Simulation summary

Within DFT-r2SCAN, an interstitial H atom (H_i) in AsInPd5 [P4/mmm, No. 123] is found to have a volume that one added H atom takes up of 5.1 Å³ and a change of the cell's net moment with one H atom added of 0.00 μB.